Calculated properties

Compound & Case & Method & Remark & Result \\
\hline
bare (10$\bar{1}$0) face of AlN & surface Al atom (bonded to 3 N, and to F of the adsorbate; 0.1 Å above the adsorbate-free surface's top heavy atom) beside reacted hexafluoroacetylacetone (enol) (split into C5H2F5O2 (on Al and N) and F (on Al)), coverage 1.08 per nm² & PBEsol ΔSCF on r2SCAN+rVV10 geometries & its lab check passed, but had no case like this; other products may be lower & Al 2p3/2 binding energy shift relative to the substrate peak -0.07 eV \\
single Zn adatom at a square-microfacet (A-type) step on the Pd(111) surface & - & transition-state theory on PBEsol & the same calculation in r2SCAN+rVV10 missed its lab check on barriers & single-path rate of adatom descent at the step via the hopping mechanism at 25 °C 1.1e+06 s⁻¹; single-path rate of adatom descent at the step via the hopping mechanism at 100 °C 2e+07 s⁻¹; single-path rate of adatom descent at the step via the hopping mechanism at 250 °C 5.7e+08 s⁻¹; single-path rate of adatom descent at the step via the hopping mechanism at 400 °C 3.7e+09 s⁻¹ \\